Relaxed structures from a DFT study of Mn on W's site at the 1/2⟨111⟩ 71° mixed dislocation in W (Im-3m)

They can include metastable forms and reference structures, such as a clean host or a free molecule. Learned potentials proposed many of the starting structures, and made any amorphous part.

The defect in the dipole's cell (MnW608, net moment 1.9 μB), relaxed in PBEsol with the first 426 atoms held:
609
Lattice="37.532 0 -0.4553 1.2473 31.2353 0.4388 0 0 8.1959" pbc="T T T"
W 36.922 8.81 -0.157
W 33.022 10.916 -0.154
W 36.726 13.341 -0.213
W 25.342 1.913 -0.13
W 33.29 2.059 -0.055
W 29.279 4.149 -0.1
W 21.42 4.219 -0.142
W 37.208 4.397 -0.07
W 25.363 6.362 -0.116
W 33.159 6.452 -0.11
W 17.566 6.561 -0.118
W 29.231 8.595 -0.12
W 21.526 8.669 -0.101
W 25.385 10.83 -0.106
W 17.797 11.057 -0.054
W 29.192 13.066 -0.135
W 21.614 13.177 -0.065
W 37.399 0.061 0.01
W 13.908 8.953 -0.039
W 6.756 9.249 0.12
W 10.371 11.446 0.058
W 2.994 11.273 0.212
W 26.29 24.372 0.174
W 22.369 26.709 0.159
W 22.564 31.059 0.244
W 3.523 6.744 0.343
W 26.559 28.706 0.284
W 30.724 26.583 0.443
W 30.574 30.956 0.372
W 3.838 2.419 0.469
W 34.691 28.949 0.456
W 7.907 4.784 0.565
W 35.304 20.107 0.642
W 34.958 24.601 0.555
W 20.04 2.066 0.737
W 11.978 2.424 0.666
W 35.546 11.012 0.735
W 35.432 15.554 0.689
W 31.661 17.626 0.715
W 31.445 22.164 0.694
W 27.98 1.911 0.811
W 24.043 4.155 0.781
W 31.907 4.207 0.823
W 16.131 4.413 0.751
W 27.957 6.356 0.797
W 20.171 6.474 0.792
W 35.771 6.537 0.798
W 12.288 6.76 0.789
W 24.091 8.611 0.802
W 31.803 8.641 0.783
W 16.423 8.842 0.838
W 27.934 10.818 0.79
W 20.313 10.959 0.836
W 24.13 13.098 0.822
W 31.718 13.124 0.751
W 27.919 15.289 0.785
W 24.166 17.601 0.849
W 27.91 19.725 0.782
W 35.968 2.169 0.872
W 12.826 11.303 0.92
W 20.399 15.504 0.876
W 24.369 22.143 0.865
W 9.076 9.259 1.008
W 1.271 26.945 0.972
W 5.451 11.428 1.072
W 1.678 13.475 1.123
W 1.591 18.018 1.079
W 25.101 26.576 1.12
W 21.138 28.942 1.104
W 1.912 8.925 1.174
W 25.244 30.956 1.188
W 2.36 4.516 1.311
W 6.277 6.861 1.318
W 29.261 28.708 1.277
W 33.258 31.059 1.315
W 2.561 0.18 1.399
W 6.558 2.53 1.437
W 29.542 24.377 1.395
W 33.459 26.722 1.402
W 37.383 29.07 1.386
W 37.806 20.226 1.523
W 33.908 22.313 1.539
W 37.581 24.701 1.46
W 14.682 2.297 1.61
W 10.719 4.663 1.593
W 34.229 13.221 1.635
W 37.92 15.684 1.569
W 34.142 17.763 1.59
W 30.37 19.81 1.641
W 22.698 1.971 1.667
W 30.627 1.967 1.747
W 26.66 4.128 1.707
W 18.784 4.309 1.671
W 34.549 4.293 1.742
W 22.768 6.404 1.702
W 30.556 6.389 1.712
W 14.949 6.658 1.708
W 26.66 8.584 1.707
W 18.968 8.748 1.732
W 34.368 8.715 1.682
W 30.483 10.849 1.685
W 22.843 10.88 1.731
W 26.659 13.057 1.709
W 30.436 15.331 1.663
W 26.661 17.521 1.716
W 26.745 21.979 1.705
W 11.452 9.096 1.848
W 15.3 11.17 1.795
W 19.111 13.28 1.779
W 22.894 15.396 1.759
W 22.994 19.936 1.793
W 7.911 11.514 1.931
W 23.532 24.479 1.924
W 4.376 9.074 2.019
W 4.16 13.613 1.998
W 23.842 28.814 2.048
W 19.877 31.177 2.043
W 0.517 11.131 2.072
W 27.912 26.455 2.149
W 27.909 30.916 2.146
W 0.861 6.637 2.158
W 31.981 28.82 2.245
W 35.952 31.177 2.249
W 1.129 2.289 2.257
W 5.096 4.655 2.27
W 36.144 26.841 2.329
W 9.261 2.533 2.429
W 36.43 22.428 2.415
W 32.297 24.494 2.371
W 17.369 2.176 2.541
W 9.531 6.867 2.54
W 36.726 13.341 2.519
W 32.94 15.429 2.542
W 36.627 17.897 2.471
W 32.826 19.965 2.501
W 25.342 1.913 2.602
W 29.279 4.149 2.632
W 21.42 4.219 2.59
W 13.451 4.529 2.555
W 25.363 6.362 2.616
W 33.159 6.452 2.622
W 17.566 6.561 2.614
W 29.231 8.595 2.612
W 21.526 8.669 2.631
W 36.922 8.81 2.575
W 25.385 10.83 2.626
W 33.022 10.916 2.578
W 29.192 13.066 2.597
W 25.4 15.314 2.639
W 29.167 17.53 2.582
W 29.065 21.989 2.593
W 37.399 0.061 2.742
W 33.29 2.059 2.677
W 37.208 4.397 2.662
W 13.908 8.953 2.693
W 17.797 11.057 2.678
W 21.614 13.177 2.667
W 21.683 17.723 2.705
W 25.449 19.793 2.655
W 10.371 11.446 2.79
W 2.529 29.18 2.769
W 6.756 9.249 2.852
W 2.994 11.273 2.944
W 2.88 15.809 2.904
W 26.289 24.372 2.905
W 22.369 26.709 2.891
W 26.559 28.706 3.016
W 22.564 31.059 2.976
W 3.523 6.744 3.075
W 30.574 30.956 3.104
W 3.838 2.419 3.201
W 30.724 26.583 3.175
W 34.69 28.949 3.188
W 7.907 4.784 3.297
W 34.958 24.601 3.287
W 11.978 2.424 3.398
W 35.432 15.554 3.421
W 31.661 17.626 3.447
W 35.304 20.107 3.374
W 31.445 22.164 3.426
W 27.98 1.911 3.543
W 20.04 2.066 3.469
W 24.043 4.155 3.513
W 16.131 4.413 3.483
W 27.957 6.356 3.529
W 20.171 6.474 3.524
W 35.771 6.537 3.53
W 12.288 6.76 3.521
W 24.091 8.611 3.534
W 31.803 8.641 3.515
W 27.934 10.818 3.522
W 35.546 11.012 3.467
W 31.718 13.124 3.483
W 27.919 15.289 3.517
W 27.909 19.725 3.514
W 35.968 2.169 3.604
W 31.907 4.207 3.555
W 16.423 8.842 3.57
W 20.313 10.959 3.568
W 24.13 13.098 3.554
W 20.399 15.504 3.608
W 24.166 17.601 3.581
W 24.369 22.143 3.597
W 9.076 9.259 3.741
W 12.826 11.303 3.652
W 1.271 26.945 3.704
W 5.451 11.428 3.804
W 1.591 18.018 3.811
W 21.138 28.942 3.835
W 1.912 8.925 3.906
W 1.678 13.475 3.855
W 25.101 26.576 3.852
W 25.244 30.956 3.92
W 2.36 4.516 4.043
W 6.277 6.861 4.05
W 29.261 28.708 4.009
W 33.258 31.059 4.047
W 2.561 0.18 4.131
W 29.542 24.378 4.127
W 33.459 26.722 4.134
W 37.383 29.07 4.118
W 6.558 2.53 4.169
W 37.581 24.701 4.192
W 14.682 2.297 4.342
W 10.719 4.663 4.325
W 37.92 15.684 4.301
W 34.142 17.763 4.322
W 37.806 20.226 4.255
W 33.908 22.313 4.271
W 22.698 1.971 4.399
W 26.66 4.128 4.439
W 18.784 4.309 4.403
W 22.768 6.404 4.434
W 30.556 6.389 4.444
W 14.949 6.658 4.44
W 26.66 8.584 4.439
W 34.368 8.715 4.414
W 30.483 10.849 4.417
W 26.659 13.057 4.441
W 34.229 13.221 4.367
W 30.436 15.331 4.395
W 26.661 17.521 4.448
W 30.37 19.81 4.373
W 26.745 21.979 4.436
W 30.627 1.967 4.479
W 34.549 4.293 4.474
W 18.968 8.748 4.464
W 22.843 10.88 4.463
W 15.3 11.17 4.526
W 19.111 13.28 4.511
W 22.894 15.396 4.491
W 22.995 19.936 4.525
W 11.452 9.096 4.58
W 7.911 11.514 4.663
W 4.16 13.613 4.73
W 23.532 24.479 4.656
W 4.376 9.074 4.751
W 0.517 11.131 4.804
W 23.842 28.814 4.78
W 19.877 31.177 4.775
W 0.861 6.637 4.89
W 27.912 26.455 4.881
W 27.908 30.916 4.878
W 1.129 2.289 4.989
W 5.096 4.655 5.002
W 31.981 28.82 4.977
W 35.952 31.177 4.981
W 36.43 22.428 5.147
W 32.297 24.494 5.102
W 36.144 26.841 5.061
W 9.261 2.533 5.161
W 36.627 17.897 5.203
W 32.826 19.965 5.233
W 25.342 1.913 5.334
W 17.369 2.176 5.273
W 21.42 4.219 5.322
W 13.451 4.529 5.287
W 25.363 6.362 5.348
W 17.566 6.561 5.346
W 9.53 6.866 5.272
W 29.231 8.595 5.344
W 36.922 8.81 5.307
W 33.022 10.916 5.31
W 29.192 13.066 5.329
W 36.726 13.341 5.251
W 32.94 15.429 5.274
W 29.167 17.53 5.314
W 29.065 21.989 5.325
W 33.29 2.059 5.409
W 29.279 4.149 5.364
W 37.207 4.397 5.394
W 33.159 6.452 5.354
W 21.526 8.669 5.363
W 13.908 8.953 5.425
W 25.385 10.83 5.358
W 17.797 11.057 5.41
W 21.614 13.177 5.399
W 25.4 15.314 5.371
W 21.683 17.723 5.437
W 25.449 19.793 5.387
W 37.399 0.061 5.474
W 10.371 11.446 5.522
W 2.529 29.18 5.501
W 6.756 9.249 5.584
W 2.88 15.809 5.636
W 26.29 24.372 5.637
W 22.369 26.709 5.623
W 2.994 11.273 5.676
W 26.559 28.706 5.748
W 22.564 31.059 5.708
W 3.523 6.744 5.807
W 30.574 30.956 5.836
W 3.838 2.419 5.933
W 30.724 26.583 5.907
W 34.69 28.949 5.92
W 7.907 4.784 6.029
W 34.958 24.601 6.019
W 11.978 2.424 6.13
W 35.304 20.107 6.106
W 20.04 2.066 6.201
W 24.043 4.155 6.245
W 16.131 4.413 6.215
W 31.803 8.641 6.246
W 35.546 11.012 6.199
W 31.718 13.124 6.215
W 27.919 15.289 6.249
W 35.432 15.554 6.153
W 31.661 17.626 6.179
W 27.909 19.725 6.246
W 31.445 22.164 6.158
W 27.98 1.911 6.275
W 35.968 2.169 6.336
W 31.907 4.207 6.287
W 27.957 6.356 6.261
W 20.171 6.474 6.256
W 35.771 6.537 6.262
W 12.288 6.76 6.253
W 24.091 8.611 6.266
W 16.423 8.842 6.302
W 27.934 10.818 6.254
W 20.313 10.959 6.3
W 24.13 13.098 6.286
W 20.399 15.504 6.34
W 24.166 17.601 6.313
W 24.369 22.143 6.329
W 12.826 11.303 6.384
W 1.271 26.945 6.436
W 9.076 9.26 6.472
W 5.451 11.428 6.536
W 1.591 18.018 6.543
W 1.912 8.925 6.638
W 1.678 13.475 6.587
W 25.101 26.576 6.584
W 21.138 28.942 6.567
W 29.261 28.708 6.741
W 25.244 30.956 6.652
W 2.36 4.516 6.775
W 6.277 6.861 6.782
W 33.258 31.059 6.779
W 2.561 0.18 6.863
W 6.558 2.53 6.901
W 29.542 24.377 6.859
W 37.581 24.701 6.924
W 33.459 26.722 6.866
W 37.383 29.07 6.85
W 37.92 15.684 7.033
W 37.806 20.226 6.987
W 33.908 22.313 7.003
W 22.698 1.971 7.132
W 14.682 2.297 7.074
W 18.784 4.309 7.135
W 10.719 4.663 7.057
W 34.368 8.715 7.146
W 30.483 10.849 7.149
W 34.229 13.221 7.099
W 30.436 15.331 7.127
W 34.142 17.763 7.054
W 30.37 19.81 7.105
W 30.627 1.967 7.211
W 26.66 4.128 7.171
W 34.549 4.293 7.206
W 22.768 6.404 7.166
W 30.556 6.389 7.176
W 14.949 6.658 7.172
W 26.66 8.584 7.171
W 18.968 8.748 7.196
W 22.843 10.88 7.195
W 26.659 13.057 7.173
W 19.111 13.28 7.243
W 22.894 15.396 7.223
W 26.661 17.521 7.18
W 26.745 21.979 7.169
W 11.452 9.096 7.312
W 15.3 11.17 7.259
W 22.995 19.936 7.257
W 7.911 11.514 7.395
W 23.532 24.479 7.388
W 4.376 9.074 7.483
W 0.517 11.131 7.536
W 4.16 13.613 7.462
W 23.842 28.814 7.512
W 19.877 31.177 7.507
W 0.861 6.637 7.622
W 27.912 26.455 7.613
W 27.909 30.916 7.61
W 1.129 2.289 7.721
W 5.096 4.655 7.734
W 31.981 28.82 7.709
W 35.952 31.177 7.713
W 32.297 24.494 7.835
W 36.144 26.841 7.793
W 9.261 2.532 7.893
W 36.627 17.897 7.935
W 36.43 22.428 7.879
W 17.369 2.176 8.005
W 13.451 4.529 8.019
W 9.531 6.866 8.004
W 32.94 15.429 8.006
W 29.167 17.53 8.046
W 32.826 19.965 7.965
W 25.4 15.314 8.103
W 25.449 19.793 8.119
W 29.065 21.989 8.057
W 21.683 17.723 8.169
W 2.529 29.18 8.234
W 2.88 15.809 8.368
W 6.654 13.71 0.131
W 7.911 0.321 0.568
W 15.942 0.061 0.672
W 16.619 13.394 0.892
W 16.706 17.962 0.935
W 20.519 20.07 0.919
W 9.16 13.72 0.997
W 12.926 15.847 0.955
W 9.165 18.188 1.004
W 5.342 20.392 1.029
W 12.968 20.378 0.973
W 1.454 22.524 1.032
W 16.845 22.491 0.981
W 9.181 22.655 0.996
W 20.87 24.58 1.006
W 5.268 24.849 1.002
W 13.041 24.818 1.001
W 17.033 26.928 1.043
W 9.163 27.106 1.007
W 5.194 29.271 0.968
W 13.121 29.264 1.047
W 5.386 15.909 1.051
W 10.575 0.281 1.526
W 15.42 15.737 1.838
W 19.199 17.848 1.822
W 11.655 13.64 1.864
W 7.904 15.954 1.929
W 11.691 18.148 1.891
W 15.502 20.283 1.877
W 7.891 20.424 1.923
W 19.393 22.397 1.875
W 4.021 22.598 1.932
W 11.729 22.628 1.895
W 15.644 24.763 1.922
W 7.868 24.88 1.916
W 3.915 27.031 1.891
W 11.777 27.079 1.932
W 7.842 29.324 1.903
W 4.105 18.116 1.963
W 19.687 26.825 1.963
W 15.779 29.171 1.978
W 5.246 0.281 2.342
W 13.255 0.178 2.469
W 14.136 13.517 2.74
W 17.909 15.621 2.723
W 10.421 15.929 2.807
W 14.203 18.069 2.778
W 6.631 18.176 2.849
W 18.02 20.184 2.768
W 10.439 20.416 2.817
W 21.911 22.286 2.752
W 6.598 22.645 2.833
W 14.286 22.57 2.812
W 18.251 24.677 2.831
W 2.663 24.786 2.824
W 10.46 24.871 2.828
W 6.544 27.089 2.814
W 10.479 29.323 2.844
W 6.654 13.71 2.863
W 2.8 20.323 2.869
W 14.396 27.013 2.854
W 18.45 29.061 2.905
W 7.912 0.321 3.3
W 15.942 0.061 3.404
W 16.619 13.394 3.624
W 9.16 13.72 3.728
W 12.926 15.847 3.687
W 16.707 17.962 3.667
W 9.166 18.19 3.738
W 20.519 20.07 3.651
W 12.974 20.365 3.719
W 16.843 22.491 3.715
W 9.168 22.655 3.742
W 20.869 24.58 3.737
W 5.267 24.849 3.735
W 13.048 24.829 3.748
W 9.165 27.104 3.741
W 5.195 29.271 3.7
W 5.386 15.909 3.783
W 5.341 20.392 3.761
W 1.454 22.524 3.765
W 17.033 26.928 3.776
W 13.121 29.264 3.779
W 10.575 0.281 4.258
W 11.655 13.64 4.596
W 15.419 15.738 4.57
W 19.199 17.847 4.554
W 11.691 18.147 4.625
W 15.502 20.283 4.611
W 19.395 22.397 4.607
W 7.868 24.88 4.65
W 3.915 27.031 4.623
W 7.841 29.325 4.635
W 7.903 15.953 4.66
W 4.104 18.116 4.695
W 7.891 20.424 4.657
W 4.022 22.598 4.664
W 11.729 22.629 4.661
W 15.644 24.762 4.655
W 19.687 26.825 4.695
W 11.776 27.078 4.665
W 15.777 29.169 4.71
W 5.246 0.281 5.074
W 13.255 0.179 5.201
W 14.137 13.516 5.472
W 17.909 15.621 5.455
W 10.421 15.929 5.539
W 14.205 18.066 5.512
W 18.02 20.184 5.5
W 21.911 22.286 5.485
W 6.544 27.088 5.547
W 6.654 13.71 5.595
W 6.632 18.176 5.581
W 2.8 20.324 5.6
W 10.445 20.428 5.563
W 6.595 22.645 5.567
W 14.274 22.57 5.559
W 18.25 24.676 5.563
W 2.662 24.786 5.556
W 10.468 24.859 5.574
W 14.397 27.014 5.589
W 18.45 29.062 5.637
W 10.479 29.322 5.576
W 7.912 0.321 6.032
W 15.942 0.06 6.136
W 16.619 13.394 6.356
W 12.926 15.848 6.42
W 16.706 17.963 6.4
W 20.519 20.07 6.383
W 16.846 22.491 6.445
W 5.194 29.271 6.432
W 9.16 13.72 6.461
W 5.386 15.909 6.515
W 9.165 18.187 6.468
W 5.343 20.392 6.493
W 12.969 20.375 6.454
W 1.454 22.524 6.496
W 9.18 22.656 6.477
W 20.869 24.58 6.47
W 5.269 24.849 6.467
W 13.041 24.818 6.482
W 17.033 26.927 6.507
W 9.163 27.106 6.472
W 13.121 29.263 6.511
W 10.575 0.281 6.99
W 11.655 13.64 7.328
W 15.42 15.737 7.302
W 19.199 17.848 7.286
W 15.499 20.285 7.342
W 19.395 22.397 7.34
W 7.903 15.953 7.393
W 4.104 18.116 7.427
W 11.691 18.151 7.356
W 7.895 20.426 7.388
W 4.021 22.598 7.395
Mn 11.728 22.627 7.376
W 15.64 24.76 7.386
W 7.872 24.878 7.381
W 19.687 26.825 7.427
W 3.915 27.031 7.355
W 11.777 27.074 7.397
W 15.778 29.171 7.442
W 7.841 29.325 7.367
W 5.247 0.281 7.806
W 13.255 0.178 7.933
W 14.136 13.517 8.204
W 17.909 15.621 8.187
W 14.204 18.067 8.243
W 18.019 20.184 8.232
W 21.911 22.286 8.216
W 10.421 15.93 8.27
W 6.632 18.177 8.312
W 2.8 20.323 8.332
W 10.445 20.427 8.277
W 6.595 22.645 8.299
W 14.274 22.572 8.273
W 18.249 24.677 8.295
W 2.663 24.786 8.288
W 10.467 24.861 8.289
W 14.398 27.015 8.32
W 6.545 27.088 8.278
W 10.48 29.321 8.308
W 18.45 29.061 8.369
